Computed values

DD-RSH-CAM predicts that F on O's site in α-Ga2O3 [R-3c] has a shortest F–Ga bond length, q = +1 of 2.02 Å and a fluorine displacement from the lattice site in the +1 charge state of 0.13 Å.